DFT results

At the r²SCAN level, a (0001)-oriented surface of In2Te3 [R-3c] (d_slab = 6.7 Å) shows a VBM depth below vacuum of 5.42 eV.
At the HSE level, a (010)-oriented surface of Sr2ZnNAs [P21/m] (d_slab = 8.0 Å) shows a VBM depth below vacuum of 3.82 eV.
According to GGA-PBEsol, a two-dimensional crystal of Sn4SSe7 (remark: doubtful) has a VBM depth below vacuum of 5.96 eV.
According to r²SCAN, a (110)-oriented surface of MgGeN2 [I-42d] (d_slab = 5.0 Å) has a VBM depth below vacuum of 5.26 eV.
At the r²SCAN level, a (001)-oriented surface of Cu2HfS2Se [C2/m] (d_slab = 6.6 Å) shows a VBM depth below vacuum of 4.48 eV.
At the DFT-LDA level, a Se dopant on an I site in a sheet of RhClI2 (on 1 of 16 sublattice sites) shows a VBM depth below vacuum of 5.55 eV.
According to HSE, a (110)-oriented surface of rutile VO2 (d_slab = 6.4 Å) has a VBM depth below vacuum of 7.13 eV.
According to HSEsol, a two-dimensional crystal of SnFBr [P21/m] (3-layer-thick film) (remark: doubtful: the cells may differ in a second way, such as a distortion that only some of them made, so their differences needn't come from the stated change) has a VBM depth below vacuum of 6.13 eV.
At the HSE12 level, a two-dimensional crystal of SrCdAsI [R-3m] (1L nanosheet) shows a VBM depth below vacuum of 6.07 eV.
According to GGA-PBEsol, a (100)-oriented surface of CdZn2SSe2 [I-4m2] (d_slab = 8.0 Å) has a VBM depth below vacuum of 5.63 eV.
According to r²SCAN, the (11-20) surface of SnGe3C2 [P3m1] (3.6 Å film) has a VBM depth below vacuum of 4.86 eV.
At the r²SCAN level, a (110)-oriented surface of Rb2NaRhF6 [Fm-3m] (d_slab = 6.0 Å) shows a VBM depth below vacuum of 5.30 eV.
According to GGA-PBEsol, a (110)-oriented surface of AcSCl [F-43m] (d_slab = 7.4 Å) has a VBM depth below vacuum of 4.75 eV.
According to HISS, a neutral Cl vacancy in a sheet of AlOCl (24 atoms per supercell) (remark: doubtful) has a VBM depth below vacuum of 6.76 eV.
At the GGA-PBEsol level, a (110) film of Cs2RbScF6 (about 13 Å thick (on the ordered crystal's own axes)) shows a VBM depth below vacuum of 7.10 eV.
According to r2SCAN+D3(BJ), a (100)-oriented surface of Mg3MoN4 [C2/m] (d_slab = 9.0 Å) has a VBM depth below vacuum of 5.01 eV.
According to GGA-PBEsol, the (010) surface of K2AuAgO4 [Amm2] (6.4 Å film) has a VBM depth below vacuum of 4.01 eV.
At the GGA-PBEsol level, the (11-20) surface of Ga4N3P [R3m] (8.3 Å film) shows a VBM depth below vacuum of 4.87 eV.
At the r2SCAN+rVV10 level, a (001)-oriented surface of AuCuSeS3 [P21/m] (d_slab = 22.9 Å) shows a VBM depth below vacuum of 5.18 eV.
At the HSE level, a N dopant on an O site (next to 2 Ge and 1 Pd) in a sheet of Pd2GeO6 (on 1 of 30 sublattice sites) (remark: doubtful) shows a VBM depth below vacuum of 9.15 eV.
According to PBEsol+D3(BJ), the (100) surface of Rb2MgCl2Br2 [I4/mmm] (12.5 Å film) has a VBM depth below vacuum of 5.62 eV.
At the r2SCAN+D3(BJ) level, a two-dimensional crystal of Ni2Se3S [C2/m] (1L nanosheet) shows a VBM depth below vacuum of 5.23 eV.
According to r²SCAN, a (100)-oriented surface of Pb4S3Se [P21/m] (d_slab = 7.9 Å) has a VBM depth below vacuum of 4.75 eV.
At the GGA-PBEsol level, a Ni dopant on a Li site in a sheet of LiH2N (25% Ni-doped) shows a VBM depth below vacuum of 4.04 eV.
At the GGA-PBEsol level, a two-dimensional crystal of ZrS3 shows a VBM depth below vacuum of 5.92 eV.
At the r²SCAN level, the (100) surface of KInTe2 [I4/mcm] (4.3 Å film) shows a VBM depth below vacuum of 5.68 eV.
At the HISS+SOC level, a (100)-oriented surface of Rb4KF5 [I4/mmm] (d_slab = 5.9 Å) shows a VBM depth below vacuum of 7.40 eV.
According to r²SCAN, a (001)-oriented slab of ScAlN2 (approximately 8 Å thick, {100} in cubic notation) has a VBM depth below vacuum of 3.13 eV.
At the r²SCAN level, a sheet of At2Br shows a VBM depth below vacuum of 6.15 eV.
At the GGA-PBEsol level, a (010)-oriented surface of Rb2HOBr [P21/m] (d_slab = 6.6 Å) shows a VBM depth below vacuum of 4.36 eV.
At the GGA-PBEsol level, a (001)-oriented surface of Cs2CaF4 [I4/mmm] (d_slab = 7.4 Å) shows a VBM depth below vacuum of 6.05 eV.
At the r2SCAN+D3(BJ)-ATM level, Se substituting for Cl in a sheet of InAlCl6 (1 in 24) (remark: doubtful) shows a VBM depth below vacuum of 7.60 eV.